Y11ScPd2Ni2 (space group P1), close pair / hybrid DFT (HSE06) (remark: doubtful: it includes the strain energy of another functional's geometry) / pair interaction energy E_int (negative values indicate attraction): -0.083 eV
Hf2Pt8AlNi5 (space group C2/m), close pair / DFT (r2SCAN) (remark: doubtful: the cells may differ in a second way, such as a distortion that only some of them made, so their differences needn't come from the stated change) / pair interaction energy E_int (negative values indicate attraction): 0.227 eV
AlSn5Ge8Te14 (space group Cm), middle pair / MACE-MPA-0 (machine-learned potential) (remark: doubtful: the cells may differ in a second way, such as a distortion that only some of them made, so their differences needn't come from the stated change) / pair interaction energy E_int (negative values indicate attraction): 0.063 eV
PdPt9Al6 (space group Pm), far pair / hybrid DFT (HSE06) (remark: doubtful: it includes the strain energy of another functional's geometry) / pair interaction energy E_int (negative values indicate attraction): -0.032 eV